monoclinic KSbSe$_2$ in C2/c; PBEsol (remark: doubtful); one-third of the trace of the high-frequency dielectric tensor 7.112; n$_∞$ (orientational average) 2.667
tetragonal SnO$_2$ in I$\bar{4}$; PBEsol; one-third of the trace of the high-frequency dielectric tensor 2.851; n$_∞$ (orientational average) 1.688; extraordinary minus ordinary refractive index -0.005; vs experiment: SnO2 (P42/mnm): refractive index 2.1; SnO2 (cassiterite (tetragonal), P42/mnm): size of the birefringence 0.096; SnO2 (rutile, P42/mnm): electronic permittivity 3.92 (low temperature)
ScGa4N5 in I4/m; r²SCAN; one-third of the trace of the high-frequency dielectric tensor 7.852; n$_∞$ (orientational average) 2.802; extraordinary minus ordinary refractive index -0.005
tetragonal Mg$_2$Cd$_3$ZnSe$_6$ in P$\bar{4}$m2; PBEsol (remark: doubtful); one-third of the trace of the high-frequency dielectric tensor 6.502; isotropic average of the lattice thermal conductivity tensor at room temperature 5.329 W/m-K; 300 K lattice thermal conductivity (LTC) transverse to the c axis 5.908 W/m-K; lattice thermal conductivity κ$_L$ along c at room temperature 4.169 W/m-K; average κ$_L$ at room temperature (isotopically pure) 5.451 W/m-K; n$_∞$ (orientational average) 2.550